DFT results

When Ba2Bi (I4/mmm, No. 139) is calculated with PBEsol + spin-orbit coupling, the superconducting temperature at other mu star (0.10) is 0.87 K and the superconducting temperature at other mu star (0.16) is 0.29 K.

We ran r2SCAN on Ca2Ni3Cu (R-3m) and found that its superconducting temperature at other mu star (0.10) is 0.00 K and its superconducting temperature at other mu star (0.16) is 0.00 K.

When Rh3Te8 (R-3, No. 148) is calculated with r2SCAN, the superconducting temperature at other mu star (0.10) is 0.23 K and the superconducting temperature at other mu star (0.16) is 0.00 K.

We ran r2SCAN on SrMg2Au (Cmcm, No. 63) and found that its superconducting temperature at other mu star (0.10) is 0.00 K and its superconducting temperature at other mu star (0.16) is 0.00 K.

When tungsten diphosphide (C2/m, No. 12) is calculated with PBEsol + spin-orbit coupling, the superconducting temperature at other mu star (0.10) is 0.24 K and the superconducting temperature at other mu star (0.16) is 0.00 K.

When Sc3Se4 (Cmmm, No. 65) is calculated with r2SCAN, the superconducting temperature at other mu star (0.10) is 0.00 K and the superconducting temperature at other mu star (0.16) is 0.00 K.

We ran PBEsol + spin-orbit coupling on HfPdAs (P-62m, No. 189) and found that its superconducting temperature at other mu star (0.10) is 2.3 K and its superconducting temperature at other mu star (0.16) is 0.91 K.

We ran r2SCAN on Th3P4-type La3S4 and found that its superconducting temperature at other mu star (0.10) is 18 K and its superconducting temperature at other mu star (0.16) is 14 K.

When TiCuSi (Pnma, No. 62) is calculated with r2SCAN, the superconducting temperature at other mu star (0.10) is 0.00 K and the superconducting temperature at other mu star (0.16) is 0.00 K.

We ran PBEsol + spin-orbit coupling on Ba5Ga5Sn (P-6m2, No. 187) and found that its superconducting temperature at other mu star (0.10) is 0.90 K and its superconducting temperature at other mu star (0.16) is 0.25 K.

When Ti5P3 (Pnma, No. 62) is calculated with PBEsol, the superconducting temperature at other mu star (0.10) is 4.1 K and the superconducting temperature at other mu star (0.16) is 1.6 K.

When ThRu (Cmcm, No. 63) is calculated with PBEsol + spin-orbit coupling, the superconducting temperature at other mu star (0.10) is 0.31 K and the superconducting temperature at other mu star (0.16) is 0.00 K.

We ran r2SCAN on Sc2Ti2N3 (C2/m, No. 12) and found that its superconducting temperature at other mu star (0.10) is 0.60 K and its superconducting temperature at other mu star (0.16) is 0.00 K.

When W (Im-3m) is calculated with PBEsol + spin-orbit coupling, the superconducting temperature at other mu star (0.10) is 0.00 K and the superconducting temperature at other mu star (0.16) is 0.00 K.

When half-Heusler MgPdSb (F-43m, No. 216) is calculated with r2SCAN, the superconducting temperature at other mu star (0.10) is 0.26 K and the superconducting temperature at other mu star (0.16) is 0.00 K.

We ran PBEsol + spin-orbit coupling on Sc2MgIr4In (P4/mmm, No. 123) and found that its superconducting temperature at other mu star (0.10) is 0.00 K and its superconducting temperature at other mu star (0.16) is 0.00 K.

We ran r2SCAN on Ta3Al2C (P4132) and found that its superconducting temperature at other mu star (0.10) is 0.11 K and its superconducting temperature at other mu star (0.16) is 0.00 K.

We ran r2SCAN on YAu2Si2 (I4/mmm, No. 139) and found that its superconducting temperature at other mu star (0.10) is 0.41 K and its superconducting temperature at other mu star (0.16) is 0.00 K.

When alpha-ZrSi (Pnma) is calculated with r2SCAN, the superconducting temperature at other mu star (0.10) is 0.00 K and the superconducting temperature at other mu star (0.16) is 0.00 K.

When LiRuSn4 (I4/mcm, No. 140) is calculated with r2SCAN, the superconducting temperature at other mu star (0.10) is 1.2 K and the superconducting temperature at other mu star (0.16) is 0.27 K.

When LuB2C2 (P4/mbm, No. 127) is calculated with r2SCAN, the superconducting temperature at other mu star (0.10) is 6.6 K and the superconducting temperature at other mu star (0.16) is 2.6 K.

We ran r2SCAN on TiAl3-type Pd3In and found that its superconducting temperature at other mu star (0.10) is 0.00 K and its superconducting temperature at other mu star (0.16) is 0.00 K.

When SrZnSn (P63/mmc, No. 194) is calculated with PBEsol + spin-orbit coupling, the superconducting temperature at other mu star (0.10) is 0.00 K and the superconducting temperature at other mu star (0.16) is 0.00 K.

When CuSi (Immm, No. 71) is calculated with r2SCAN, the superconducting temperature at other mu star (0.10) is 0.00 K and the superconducting temperature at other mu star (0.16) is 0.00 K.

When Cu7Ag (Fm-3m, No. 225) is calculated with r2SCAN, the superconducting temperature at other mu star (0.10) is 0.00 K and the superconducting temperature at other mu star (0.16) is 0.00 K.

We ran r2SCAN on LaPtGe (I41md) and found that its superconducting temperature at other mu star (0.10) is 7.1 K and its superconducting temperature at other mu star (0.16) is 4.7 K.

We ran PBEsol + spin-orbit coupling on ScSn2 (I41/amd, No. 141) and found that its superconducting temperature at other mu star (0.10) is 0.60 K and its superconducting temperature at other mu star (0.16) is 0.00 K.

We ran r2SCAN on eta-W6Ni6C and found that its superconducting temperature at other mu star (0.10) is 0.29 K and its superconducting temperature at other mu star (0.16) is 0.00 K.

When RhIn3 (P42/mnm, No. 136) is calculated with r2SCAN, the superconducting temperature at other mu star (0.10) is 0.40 K and the superconducting temperature at other mu star (0.16) is 0.00 K.

When Rh2Ge (Pnma, No. 62) is calculated with r2SCAN, the superconducting temperature at other mu star (0.10) is 1.7 K and the superconducting temperature at other mu star (0.16) is 0.46 K.

We ran r2SCAN on Nb4CoSi (P4/mcc, No. 124) and found that its superconducting temperature at other mu star (0.10) is 8.2 K and its superconducting temperature at other mu star (0.16) is 4.5 K.

When Zr6ON (R32, No. 155) is calculated with r2SCAN, the superconducting temperature at other mu star (0.10) is 3.5 K and the superconducting temperature at other mu star (0.16) is 1.2 K.